Simulation summary

We ran r2SCAN meta-GGA on Ti₅CaBa₄O₁₅ (P4/mmm) and found that its electronic permittivity by r2SCAN is 5.95. When lead squarate (PbC₄O₄) (I4/mcm) is calculated with r2SCAN meta-GGA, the electronic permittivity by r2SCAN is 4.44. We ran r2SCAN meta-GGA on MgGeTeO₆ (P3̄1c) and found that its electronic permittivity by r2SCAN is 3.47. When AgYTe₂ (P4̄2₁m) is calculated with r2SCAN meta-GGA, the electronic permittivity by r2SCAN is 9.58. We ran r2SCAN meta-GGA on double perovskite TaScSr₂O₆ (P2₁/c) and found that its electronic permittivity by r2SCAN is 4.29. We ran r2SCAN meta-GGA on ZrY₂O₅ (Pnma) and found that its electronic permittivity by r2SCAN is 3.94. When yttrium indium oxide (YInO₃) (R3̄) is calculated with r2SCAN meta-GGA, the electronic permittivity by r2SCAN is 4.06. We ran r2SCAN meta-GGA on Y2Ti3O9 (Pnma) and found that its electronic permittivity by r2SCAN is 5.69.